Calculated properties

- InSeO3F (space group P21/m, No. 11): HISS calculated bandgap energy 5.30 eV
- FePt2Ni (space group P4/mmm, No. 123), -2.25% strain applied along the [001] axis: HSEsol calculated bandgap energy 0.00 eV
- CdPb3S4 (space group Pm-3m, No. 221): BLYP calculated bandgap energy 0.00 eV
- Hg4S2SeTe (space group Cm, No. 8): HSE12s+SOC calculated bandgap energy 0.00 eV
- BiNbO4 (space group Cmc21, No. 36), uniaxial strain ∥ [010]: +2.25%, transverse dimensions constant: r2SCAN calculated bandgap energy 2.73 eV; vs experiment: unstrained BiNbO4 (phase not stated): band gap = 2.6 eV
- In3GaAlP5 (space group Imm2, No. 44): HSE06 calculated bandgap energy 1.93 eV
- Zr2CuAl (space group I4/mmm, No. 139): HSE06 calculated bandgap energy 0.00 eV
- Zr3PbO8 (space group C222): revTPSS calculated bandgap energy 2.96 eV
- MnFe2Si (space group Fm-3m), +1.6% biaxial strain in the (110) plane, other dimensions held: WC calculated bandgap energy 0.00 eV
- Y2GaTe (space group R-3m), on the lattice of La2GaTe: HISS calculated bandgap energy 0.00 eV
- PdPt5Ag2 (space group Immm), -1.6% uniaxial strain along [001]: LDA calculated bandgap energy 0.00 eV
- Cs2AcLaSe2S2 (space group P2/m, No. 10): B3PW91 calculated bandgap energy 3.58 eV
- V6Mo (space group R-3), +3% biaxial strain in the (0001) plane: HSE06 calculated bandgap energy 0.00 eV
- MgScCuTe3 (space group P21/m, No. 11): HISS+SOC calculated bandgap energy 1.17 eV
- L21 Zr2TiAl: HSE06 calculated bandgap energy 0.00 eV
- BeHg4Se5 (space group I-4): GW (G0W0@HSE06) calculated bandgap energy 0.70 eV